DFT results

HSE06 predicts that a gallium–nitrogen divacancy (VGa–VN) in wurtzite GaN (charge +2, spin 1, about Cs symmetry, nucleus: Ga with 4 N at 1.93 to 1.95 Å, 1.93 Å from the atom with the most spin, mean of 2 alike) (remark: the isotropic part lacks core polarization) has a principal ⁶⁹Ga hyperfine value (smallest in size) of -48.7 MHz, a principal ⁶⁹Ga hyperfine value (middle in size) of -49.7 MHz and a principal ⁶⁹Ga hyperfine value (largest in size) of -50.0 MHz.